Crystal  Symmetry  Case  Functional  Remark  Result
diamond cubic Si  Fd-3m  Pt on Si's site next to Te on Si's site, net spin 1 μB at charge +1 and 0 μB at charge 0  DFT-HSE06  the spin is unsure; such values missed their lab check  photoluminescence linewidth at 0 K for recombination of a conduction-band electron with the defect in charge state +1 0.10 eV; emission FWHM at 0 K for hole capture in charge state 0 0.12 eV
low quartz (SiO2)  -  silver atom occupying a silicon lattice site, net magnetization 1 μB (q = 0), 0 μB (q = -1)  DFT-r2SCAN  a lower electronic state was found; such values missed their lab check  photoluminescence linewidth at 0 K for recombination of a conduction-band electron with the defect in charge state 0 0.49 eV; emission FWHM at 0 K for hole capture in charge state -1 0.50 eV
C  Fd-3m  Na on C's site, net spin 2 μB at charge +1 and 3 μB at charge 0, in a metastable form at charge +1  HISS  may be a broken-symmetry spin state; such values missed their lab check  photoluminescence linewidth at 0 K for recombination of a conduction-band electron with the defect in charge state +1 0.17 eV; emission FWHM at 0 K for hole capture in charge state 0 0.18 eV
monoclinic HfO2  P21/c  interstitial W, net spin 1 μB at charge +3 and 0 μB at charge +2  DD-r²SCAN  the host also self-traps holes; such values missed their lab check  emission FWHM at 0 K for hole capture in charge state +2 0.48 eV
ordered Hf0.5Zr0.5O2  Pc  complex of an oxygen vacancy and a zirconium vacancy, 1Hf+2Zr-coordinated O site (mean 2.11 Å), net spin polarization 1 μB in the +1 charge state and 0 μB in the 0 charge state, +1 state taken in its metastable configuration  HISS  such values missed their lab check  photoluminescence linewidth at 0 K for recombination of a conduction-band electron with the defect in charge state +1 0.59 eV
GaAs  -  tantalum in an interstitial position, net magnetization 2 μB (q = +1), 1 μB (q = 0)  HISS  such values missed their lab check  emission FWHM at 0 K for hole capture in charge state 0 0.13 eV
wurtzite ZnO  P63mc  Sb on Zn's site, net spin 1 μB at charge +2 and 0 μB at charge +1  DFT-HSE06  one charge is never the lowest (negative U); such values missed their lab check  photoluminescence linewidth at 0 K for recombination of a conduction-band electron with the defect in charge state +2 0.32 eV
alpha-Al2O3  R-3c  Au on Al's site, net spin 0 μB at charge +2 and 1 μB at charge +1  DD-r²SCAN  such values missed their lab check  photoluminescence linewidth at 0 K for recombination of a conduction-band electron with the defect in charge state +2 0.82 eV; emission FWHM at 0 K for hole capture in charge state +1 0.72 eV